r2SCAN+U predicts that Ba5Mo2O10 [Cc] has a rate of change of the band gap with pressure of -11.6 meV/GPa, a theoretical dE_g/d ln V of 0.87 eV, a theoretical derivative of the smallest direct gap with respect to ln V of 0.46 eV, a logarithmic volume derivative of the magnetic moment of 0.38 and a hydrostatic bulk modulus of 74.9 GPa.
r2SCAN predicts that BaBr2·H2O [Pnma] has a rate of change of the band gap with pressure of 122 meV/GPa, a theoretical dE_g/d ln V of -3.20 eV, a theoretical derivative of the smallest direct gap with respect to ln V of -3.20 eV and a hydrostatic bulk modulus of 26.1 GPa.
r2SCAN+U predicts that manganese cordierite Mn2Al4Si5O18 has a rate of change of the band gap with pressure of -27.2 meV/GPa, a theoretical dE_g/d ln V of 3.62 eV, a theoretical derivative of the smallest direct gap with respect to ln V of 3.85 eV, a logarithmic volume derivative of the magnetic moment of 0.01 and a hydrostatic bulk modulus of 133 GPa.
r2SCAN predicts that Sc3MoN4 [P2/c] has a rate of change of the band gap with pressure of -16.7 meV/GPa, a theoretical dE_g/d ln V of 3.82 eV, a theoretical derivative of the smallest direct gap with respect to ln V of 3.19 eV, a logarithmic volume derivative of the magnetic moment of 3.11 and a hydrostatic bulk modulus of 229 GPa.
r2SCAN+rVV10 predicts that C5H8NO8PSr2 [P-1] has a rate of change of the band gap with pressure of -111 meV/GPa, a theoretical dE_g/d ln V of 2.48 eV, a theoretical derivative of the smallest direct gap with respect to ln V of 2.34 eV and a hydrostatic bulk modulus of 22.2 GPa.
r2SCAN gives Cd4OF6 [P42/nmc] a rate of change of the band gap with pressure of 19.2 meV/GPa, a theoretical dE_g/d ln V of -2.04 eV, a theoretical derivative of the smallest direct gap with respect to ln V of -2.29 eV and a hydrostatic bulk modulus of 106 GPa.
r2SCAN+rVV10 gives SiP [P-3m1] a rate of change of the band gap with pressure of -406 meV/GPa, a theoretical dE_g/d ln V of 9.93 eV and a hydrostatic bulk modulus of 24.4 GPa.
r2SCAN+U predicts that NiRhF4 [P-1] has a rate of change of the band gap with pressure of 10.3 meV/GPa, a theoretical dE_g/d ln V of -1.04 eV, a theoretical derivative of the smallest direct gap with respect to ln V of -1.04 eV, a logarithmic volume derivative of the magnetic moment of 0.15 and a hydrostatic bulk modulus of 101 GPa.
r2SCAN predicts that Ba2TiO3(TeO3) [R3] has a rate of change of the band gap with pressure of -114 meV/GPa, a theoretical dE_g/d ln V of 7.29 eV, a theoretical derivative of the smallest direct gap with respect to ln V of 8.38 eV and a hydrostatic bulk modulus of 64.2 GPa.
r2SCAN+U predicts that Cs2NiF5 [P4/mmm] has a rate of change of the band gap with pressure of 26.5 meV/GPa, a theoretical dE_g/d ln V of -0.65 eV, a theoretical derivative of the smallest direct gap with respect to ln V of -0.73 eV, a logarithmic volume derivative of the magnetic moment of 0.10 and a hydrostatic bulk modulus of 24.4 GPa.
r2SCAN predicts that ErCo(CN)6 [P63/mmc] (remark: 4f levels left out) has a rate of change of the band gap with pressure of 16.0 meV/GPa, a theoretical dE_g/d ln V of -0.92 eV and a hydrostatic bulk modulus of 57.8 GPa.
r2SCAN+U gives CaMnSiO4(OH) [P212121] a rate of change of the band gap with pressure of -18.2 meV/GPa, a theoretical dE_g/d ln V of 2.05 eV, a theoretical derivative of the smallest direct gap with respect to ln V of 2.63 eV, a logarithmic volume derivative of the magnetic moment of 0.13 and a hydrostatic bulk modulus of 113 GPa.
r2SCAN gives BaTaVO6 [P3] a rate of change of the band gap with pressure of -9.3 meV/GPa, a theoretical dE_g/d ln V of 0.77 eV, a theoretical derivative of the smallest direct gap with respect to ln V of 0.65 eV and a hydrostatic bulk modulus of 83.0 GPa.
r2SCAN predicts that AgZn2WO6 [C2/m] has a rate of change of the band gap with pressure of 0.6 meV/GPa, a theoretical dE_g/d ln V of -0.07 eV, a theoretical derivative of the smallest direct gap with respect to ln V of -0.45 eV, a logarithmic volume derivative of the magnetic moment of 0.36 and a hydrostatic bulk modulus of 112 GPa.
r2SCAN+rVV10 predicts that Sr5SnS6 [C2/m] has a rate of change of the band gap with pressure of -86.6 meV/GPa, a theoretical dE_g/d ln V of 4.80 eV, a theoretical derivative of the smallest direct gap with respect to ln V of 4.55 eV and a hydrostatic bulk modulus of 55.5 GPa.
r2SCAN+U gives CdVO3 [Pnma] a rate of change of the band gap with pressure of -13.0 meV/GPa, a theoretical dE_g/d ln V of 1.15 eV, a theoretical derivative of the smallest direct gap with respect to ln V of -0.29 eV, a logarithmic volume derivative of the magnetic moment of 0.14 and a hydrostatic bulk modulus of 88.8 GPa.
r2SCAN+rVV10 gives C8H10KNO6S [P-1] a rate of change of the band gap with pressure of -68.8 meV/GPa, a theoretical dE_g/d ln V of 1.27 eV, a theoretical derivative of the smallest direct gap with respect to ln V of 1.23 eV and a hydrostatic bulk modulus of 18.4 GPa.
r2SCAN+rVV10 predicts that C28H28CoN2O12 [P-1] has a rate of change of the band gap with pressure of 36.2 meV/GPa, a theoretical dE_g/d ln V of -0.75 eV, a theoretical derivative of the smallest direct gap with respect to ln V of -0.76 eV and a hydrostatic bulk modulus of 20.8 GPa.
r2SCAN gives Bi2MgTiO6 [P1] a rate of change of the band gap with pressure of -56.5 meV/GPa, a theoretical dE_g/d ln V of 2.77 eV, a theoretical derivative of the smallest direct gap with respect to ln V of 1.46 eV and a hydrostatic bulk modulus of 49.0 GPa.
r2SCAN gives YRuF6 [C2/m] a rate of change of the band gap with pressure of 16.4 meV/GPa, a theoretical dE_g/d ln V of -0.23 eV, a theoretical derivative of the smallest direct gap with respect to ln V of -0.23 eV, a logarithmic volume derivative of the magnetic moment of 0.01 and a hydrostatic bulk modulus of 14.0 GPa.
r2SCAN predicts that BaAgScS3 [P21/m] has a rate of change of the band gap with pressure of -15.0 meV/GPa, a theoretical dE_g/d ln V of 0.80 eV, a theoretical derivative of the smallest direct gap with respect to ln V of 0.40 eV and a hydrostatic bulk modulus of 52.9 GPa.
r2SCAN gives Bi3TaO7 [P-1] a rate of change of the band gap with pressure of -1.3 meV/GPa, a theoretical dE_g/d ln V of 0.10 eV and a hydrostatic bulk modulus of 78.1 GPa.
r2SCAN predicts that Zn2SnSiAs4 [I-42m] has a rate of change of the band gap with pressure of 38.0 meV/GPa, a theoretical dE_g/d ln V of -2.65 eV, a theoretical derivative of the smallest direct gap with respect to ln V of -4.33 eV and a hydrostatic bulk modulus of 69.8 GPa.
r2SCAN predicts that hurlbutite (CaBe2(PO4)2) has a rate of change of the band gap with pressure of 59.4 meV/GPa, a theoretical dE_g/d ln V of -5.44 eV, a theoretical derivative of the smallest direct gap with respect to ln V of -5.44 eV and a hydrostatic bulk modulus of 91.5 GPa.
r2SCAN+rVV10 predicts that Cs2GaSb2 [Pnma] has a rate of change of the band gap with pressure of -76.4 meV/GPa, a theoretical dE_g/d ln V of 1.25 eV, a theoretical derivative of the smallest direct gap with respect to ln V of 1.28 eV and a hydrostatic bulk modulus of 16.3 GPa.
r2SCAN predicts that Cu2ZnSiTe3S [Cm] has a rate of change of the band gap with pressure of 26.1 meV/GPa, a theoretical dE_g/d ln V of -1.63 eV, a theoretical derivative of the smallest direct gap with respect to ln V of -2.92 eV and a hydrostatic bulk modulus of 62.2 GPa.
r2SCAN predicts that Sr2Zn3O5 [Immm] has a rate of change of the band gap with pressure of 5.2 meV/GPa, a theoretical dE_g/d ln V of -0.62 eV, a theoretical derivative of the smallest direct gap with respect to ln V of 3.08 eV and a hydrostatic bulk modulus of 119 GPa.
r2SCAN gives NaSn2(PO4)3 [R-3c] a rate of change of the band gap with pressure of 89.0 meV/GPa, a theoretical dE_g/d ln V of -9.93 eV, a theoretical derivative of the smallest direct gap with respect to ln V of -9.93 eV and a hydrostatic bulk modulus of 112 GPa.
r2SCAN gives NaZnAs [P4/nmm] a rate of change of the band gap with pressure of 33.2 meV/GPa, a theoretical dE_g/d ln V of -1.43 eV, a theoretical derivative of the smallest direct gap with respect to ln V of -1.43 eV and a hydrostatic bulk modulus of 43.0 GPa.
r2SCAN gives Pb2ZrTiO6 [P4mm] a rate of change of the band gap with pressure of -10.4 meV/GPa, a theoretical dE_g/d ln V of 0.95 eV, a theoretical derivative of the smallest direct gap with respect to ln V of 6.38 eV and a hydrostatic bulk modulus of 90.7 GPa. As measured, PbZr0.5Ti0.5O3 (alloy) has a bulk modulus of 76 GPa (ceramic, sample possibly porous).
r2SCAN+U gives MnHfSnO6 [P42nm] a rate of change of the band gap with pressure of 34.5 meV/GPa, a theoretical dE_g/d ln V of -7.53 eV, a theoretical derivative of the smallest direct gap with respect to ln V of -7.53 eV, a logarithmic volume derivative of the magnetic moment of 0.60 and a hydrostatic bulk modulus of 219 GPa.
r2SCAN gives CsKNa2Li12Si4O16 [I4/m] a rate of change of the band gap with pressure of 85.0 meV/GPa, a theoretical dE_g/d ln V of -6.13 eV, a theoretical derivative of the smallest direct gap with respect to ln V of -6.18 eV and a hydrostatic bulk modulus of 72.1 GPa.